Computed values

With DFT-r2SCAN, we obtain for a free-standing 4.12 nm thick (001) film of NbAs (I41md) (28 atomic layers, unlike faces with the top one Nb-terminated) (remark: magnetic here, unlike the bulk, perhaps spuriously) a largest atomic magnetic moment of 1.22 μB, a lowest atomic magnetic moment (negative if opposed to the largest) of -0.05 μB and a net sum of the atomic magnetic moments (per 28-atom cell) of 1.23 μB.